crystal, space group, case, method, remark, energy of formation [eV/atom], expt.
Ge2Re3Sn, P6/mmm, -, HSE, doubtful: it includes the strain energy of another functional's geometry, 0.36, -
Cd2Mg4Se5Te, P1, -, PBEsol+D3, doubtful: it includes the strain energy of another functional's geometry, -0.92, -
CrMo2Pt6Zn3, Cmmm, -, SevenNet-l3i5 (machine-learned potential), not the ground state, -0.38, -
Ni2PtRu3W2, Fmmm, -, r²SCAN-L, doubtful: it includes the strain energy of another functional's geometry, -0.03, -
SnGeHfO6, P312, -, GGA-PBEsol, -, -2.20, -
CaGa2S2Te2, C2, -, GGA-PBEsol, -, -0.85, -
LuMo2Si2, I4/mmm, -, GGA-PBEsol, -, -0.49, -
Co4NiPt, P6/mmm, -, GGA-PBEsol, -, 0.03, -
AsBO4, F-43m, -, WC, -, -1.29, -
LaCo2SnSi, I4mm, -, r²SCAN+rVV10, -, -0.46, -
Co2FeNiZr2, C2/m, -, LDA, doubtful: it includes the strain energy of another functional's geometry, -0.34, -
AlPS2SeTe, P1, superlattice with a 1 + 1 repeat, r²SCAN, -, -0.48, -
MgLaPt, P4/nmm, -, BLYP, doubtful: it includes the strain energy of another functional's geometry, -0.99, -
Al3Mn2Ni, P4/mmm, -, GGA-PBEsol, -, -0.38, -
Ag2CuW, P4/mmm, -, mBEEF, -, 0.46, -
In3Ta, I4/mmm, -, HSE, -, 0.17, -
AsGa2In3Sb4, R3m, -, OFR2, doubtful: it includes the strain energy of another functional's geometry, -0.19, -
NiPdW, Cmcm, -, RPA@r²SCAN, -, -0.02, -
Ga2OsTi, F-43m, -, r²SCAN, -, -0.26, -
Cl5K2Sc, P4/mmm, -, r²SCAN+D3(BJ)-ATM+SOC, -, -2.39, -
HfN3NbRu, P312, -, r²SCAN+rVV10, -, -0.91, -
LaPdPt4, F-43m, -, GGA-PBEsol, -, -0.65, -
Cr4N, Cmmm, -, RPA@r²SCAN, -, -0.13, -
B2Co2Nb, I4/mmm, -, RPA@r²SCAN, -, -0.46, -
Si3SrZn, I4mm, -, GGA-PBEsol, -, -0.24, -
RuCu, P4mm, -, vdW-DF, -, 0.22, -
α-Br3Ti, -, -, PET-OMat-S (machine-learned potential), doubtful: it includes the strain energy of another functional's geometry, -1.38, formation enthalpy -553 kJ/mol (BiI3 type)
AgAlSnTe3S, P1, -, LDA, doubtful: it includes the strain energy of another functional's geometry, -0.28, -
NaPS2, R3m, -, r²SCAN, -, -0.43, -
Ba3Mg3AsP2H3, R3, -, LAK, -, -0.93, -
beta-MoSi2, -, -, LDA, -, -0.50, MoSi2 (I4/mmm): formation enthalpy -31 kcal/mol (298 K)
CSnZr2 MAX phase, P63/mmc, -, mBEEF, doubtful: it includes the strain energy of another functional's geometry, -0.90, -